crystal, symmetry, case, method, remark, result
cobalt disilicide, -, "loosely packed step along the [11-2] direction on the (111) facet, fluorite lattice, no reconstruction, one-layer step on terraces that end in a whole Si-Co-Si layer, (597) vicinal cut with 13.2 Å wide terraces, next-to-lowest-energy edge termination in PBEsol at mid chemical potentials whose lowest-coordinated atom is Si with 5 neighbours, stoichiometric edge, average over the Si atoms having 6 neighbours within 2.76 Å", PBEsol, -, outward relaxation perpendicular to the vicinal surface relative to the bulk-terminated position -0.14 Å; mean signed deviation of bond lengths from their bulk values -2.1 %
ordered Hf0.5Zr0.5O2, "P-1, triclinic", "fluorine interstitial defect, ordered phase of the alloy", DD-RSH-CAM, a lower state may be missing; the guest may have taken a host atom's site; this method missed its lab check, most positive stable charge state 3 e